With r²SCAN+rVV10 shifted to the HSE06 gap, we obtain for C12H12CdN10O2 (P2_1/c) a direct absorption onset at α = 1 μm⁻¹ of 4.42 eV, a calculated blueshift of the absorption onset from the bandgap of 0.06 eV, a direct absorption onset at α = 10 μm⁻¹ of 4.58 eV, a linear absorption coefficient (direct transitions, 589 nm) of 0.00 per μm and an ideal solar cell efficiency for a 0.5 μm thick absorber with direct absorption only of 0.0 %. Calculations on YbCd2Sb2 (P-3m1) with r²SCAN+rVV10 yield a worst-axis ρ_0λ of 176 ×10⁻¹⁶ Ω m². Calculations on TlSr2CoO5 (Cmc21) with r²SCAN+U yield an energy above hull (E_hull) of 37 meV per atom, a density of 6.82 g/cm³ and a formation energy per atom including spin-orbit coupling of -1.962 eV/atom. With r2SCAN, we obtain for EuP6N12H4 (Fmm2) an effective mass of electrons along the crystallographic c axis of 0.80 m_0, an effective mass of electrons along the crystallographic b axis of 0.82 m_0 and an a-axis electron effective mass of 1.1 m_0. Calculations on Sr4CuAu3 (Pmm2) with r2SCAN yield an imaginary part of the interband dielectric function at 3 eV of 5.4 and an imaginary part of the interband dielectric function at 5 eV of 3.9. With r2SCAN, we obtain for Sc2PdCuAl4 (Amm2) a volume per atom of 16.8 A^3/atom. Calculations on Fe3Ga (Pm-3n) with r2SCAN yield a principal component of the electric field gradient at the iron site of -5.52 ×10²¹ V/m², an asymmetry parameter η of the Fe EFG tensor of 0.00 and a principal component of the electric field gradient at the gallium site of 0.00 ×10²¹ V/m². Calculations on WMnPt14 (P4/mmm) with r2SCAN yield a net spin moment of 0.00 μB per atom. With r²SCAN+U, we obtain for CdNi(SO4)2 (P-3m1) a m_e* of 2.60 m_0. Calculations on Ni3Cu2 (R-3m) with r2SCAN yield a reflectance at 450 nm of 60 %, a reflectance at 550 nm of 65 %, a reflectance at 633 nm of 68 % and a reflectance at 650 nm of 68 %. Calculations on CuMg31O32 (Pm-3m) with r²SCAN shifted to the HSE06 gap yield a direct absorption onset at α = 10 μm⁻¹ of 8.42 eV, a linear absorption coefficient (direct transitions, 589 nm) of 0.00 per μm and an ideal solar cell efficiency for a 0.5 μm thick absorber with direct absorption only of 0.1 %. With r2SCAN, we obtain for La6AgGa5 (Immm) an E_form of -0.56 eV/atom.